bare monoclinic HfO2(-111), surface Hf atom (bonded to 6 O, and to F of the adsorbate; 1.3 Å below the adsorbate-free surface's top heavy atom) beside reacted SiMe3F (split into C3H9Si (on O) and F (on Hf)), coverage 0.76 per nm² | PBEsol ΔSCF on r2SCAN+rVV10 geometries (remark: its lab check passed, but had no case like this; its calibration, in a metal, may not carry over; other products may be lower; less sure for a transition metal in a compound) | Hf 4f7/2 binding energy (referenced to the vacuum level of the adsorbate-free surface, calibrated to one measured line): 21.32 eV
zinc-blende SiGe (F-43m), B on Ge's site next to a vacancy of Ge, an ordered alloy, net spin 1 μB at charge 0 and 0 μB at charge -1 | r2SCAN + one-dimensional multiphonon theory with HSE06 coupling (remark: the same atoms are lower as another defect; the spin is unsure; a lower electronic state was found; the carrier changes its orbital on the way; from an extrapolated curve; near or past the s-wave limit, so it only shows fast capture; such values missed their lab check badly, and real capture can be far faster) | hole-capture cross section of the -1 charge state at 300 K, direct multiphonon process: 1.8e-13 cm²